DFT results

r2SCAN+rVV10 with HSE06 band edges predicts that an orthorhombic LaFeO3(100)/orthorhombic LaCrO3(100) junction has an E_v(LaFeO3) - E_v(LaCrO3) of 0.0355 eV and an E_c(LaFeO3) - E_c(LaCrO3) of -0.713 eV.
r2SCAN+rVV10 with HSE06 band edges predicts that a cubic LiCl(100)/rhombohedral NaErS2(10-14) junction (remark: 4f levels left out) has an E_v(LiCl) - E_v(NaErS2) of -2.38 eV and an E_c(LiCl) - E_c(NaErS2) of 2.38 eV.
r2SCAN+rVV10 with HSE06 band edges gives Fm-3m CaF2(111) on P63mc GaN(0001)B, fit 2 an E_v(CaF2) - E_v(GaN) of -4.03 eV and an E_c(CaF2) - E_c(GaN) of 2.26 eV.
r2SCAN+rVV10 with HSE06 band edges predicts that a cubic PbTe(100)/cubic BaSe(100) junction has an E_v(PbTe) - E_v(BaSe) of 1.42 eV and an E_c(PbTe) - E_c(BaSe) of -0.858 eV.
r2SCAN+rVV10 with HSE06 band edges predicts that F-43m GaSb(100) on I-42d CuInTe2(001), fit 2 has an E_v(GaSb) - E_v(CuInTe2) of 0.104 eV and an E_c(GaSb) - E_c(CuInTe2) of -0.112 eV.
r2SCAN+rVV10 with HSE06 band edges predicts that a cubic C(110)/pyroxene-type BiGaO3(001) junction, coincidence cell 2 has an E_v(C) - E_v(BiGaO3) of -0.0168 eV and an E_c(C) - E_c(BiGaO3) of 2.35 eV.
r2SCAN+rVV10 with HSE06 band edges predicts that a rhombohedral InF3(11-20)/chalcopyrite AgAlTe2(101) junction, coincidence cell 2 has an E_v(InF3) - E_v(AgAlTe2) of -4.77 eV and an E_c(InF3) - E_c(AgAlTe2) of -0.289 eV.
r2SCAN+rVV10 with HSE06 band edges predicts that a rhombohedral RbLuO2(0001)/rhombohedral RbTbS2(0001) junction, coincidence cell 2 (remark: 4f levels left out) has an E_v(RbLuO2) - E_v(RbTbS2) of -0.298 eV and an E_c(RbLuO2) - E_c(RbTbS2) of 1.75 eV.
r2SCAN+rVV10 with HSE06 band edges gives a cubic RbCaF3(100)/tetragonal K2PtCl4(001) junction an E_v(RbCaF3) - E_v(K2PtCl4) of -3.01 eV and an E_c(RbCaF3) - E_c(K2PtCl4) of 2.64 eV.
r2SCAN+rVV10 with HSE06 band edges gives a ferroelectric orthorhombic ZrO2(100)/orthorhombic Si2N2O(110) junction, coincidence cell 2 an E_v(ZrO2) - E_v(Si2N2O) of -1.25 eV and an E_c(ZrO2) - E_c(Si2N2O) of -2.40 eV.
r2SCAN+rVV10 with HSE06 band edges predicts that a cubic KCl(100)/cubic PbS(100) junction, coincidence cell 2 has an E_v(KCl) - E_v(PbS) of -2.78 eV and an E_c(KCl) - E_c(PbS) of 3.37 eV.
r2SCAN+rVV10 with HSE06 band edges gives Fm-3m SrO(100) on Fm-3m Rb2TeCl6(100) an E_v(SrO) - E_v(Rb2TeCl6) of 0.551 eV and an E_c(SrO) - E_c(Rb2TeCl6) of 2.25 eV.
r2SCAN+rVV10 with HSE06 band edges gives a tetragonal MgF2(110)/cubic InP(110) junction an E_v(MgF2) - E_v(InP) of -6.01 eV and an E_c(MgF2) - E_c(InP) of 2.24 eV.
r2SCAN+rVV10 with HSE06 band edges predicts that Pnma BaBr2(100) on Fm-3m SrSe(100) has an E_v(BaBr2) - E_v(SrSe) of -2.25 eV and an E_c(BaBr2) - E_c(SrSe) of -0.00232 eV.
r2SCAN+rVV10 with HSE06 band edges gives Ia-3 La2O3(110) on Pm-3m SrTiO3(110) an E_v(La2O3) - E_v(SrTiO3) of -0.121 eV and an E_c(La2O3) - E_c(SrTiO3) of 1.45 eV.
r2SCAN+rVV10 with HSE06 band edges gives a cubic BaZrO3(100)/monoclinic Ba2ZnO3(001) junction, coincidence cell 2 an E_v(BaZrO3) - E_v(Ba2ZnO3) of -0.326 eV and an E_c(BaZrO3) - E_c(Ba2ZnO3) of -0.116 eV.
r2SCAN+rVV10 with HSE06 band edges gives R-3m RbTmO2(10-14) on Pnma CsPbBr3(010) (remark: 4f levels left out) an E_v(RbTmO2) - E_v(CsPbBr3) of -0.938 eV and an E_c(RbTmO2) - E_c(CsPbBr3) of 2.51 eV.
r2SCAN+rVV10 with HSE06 band edges gives Fm-3m MgO(100) on P63mc CdS(10-10) an E_v(MgO) - E_v(CdS) of -0.647 eV and an E_c(MgO) - E_c(CdS) of 3.85 eV.
r2SCAN+rVV10 with HSE06 band edges gives a cubic BaF2(110)/chalcopyrite AgGaTe2(110) junction an E_v(BaF2) - E_v(AgGaTe2) of -4.57 eV and an E_c(BaF2) - E_c(AgGaTe2) of 3.20 eV.
r2SCAN+rVV10 with HSE06 band edges predicts that a tetragonal ZrO2(001)/cubic GeTe(100) junction has an E_v(ZrO2) - E_v(GeTe) of -4.57 eV and an E_c(ZrO2) - E_c(GeTe) of 0.837 eV.
r2SCAN+rVV10 with HSE06 band edges gives a perovskite YScO3(001)/trigonal BaMg2Sb2(10-11) junction an E_v(YScO3) - E_v(BaMg2Sb2) of -2.95 eV and an E_c(YScO3) - E_c(BaMg2Sb2) of 2.19 eV.
r2SCAN+rVV10 with HSE06 band edges gives a tetragonal BaTiO3(100)/tetragonal Rb2HgO2(001) junction, coincidence cell 2 an E_v(BaTiO3) - E_v(Rb2HgO2) of -1.84 eV and an E_c(BaTiO3) - E_c(Rb2HgO2) of -1.95 eV.
r2SCAN+rVV10 with HSE06 band edges predicts that a hexagonal GaS(0001)/rhombohedral Bi2Te2S(0001) junction has an E_v(GaS) - E_v(Bi2Te2S) of -0.783 eV and an E_c(GaS) - E_c(Bi2Te2S) of 1.26 eV.
r2SCAN+rVV10 with HSE06 band edges predicts that a cubic ZnS(110)/rhombohedral Y6WO12(10-11) junction, coincidence cell 2 has an E_v(ZnS) - E_v(Y6WO12) of 0.929 eV and an E_c(ZnS) - E_c(Y6WO12) of -0.0835 eV.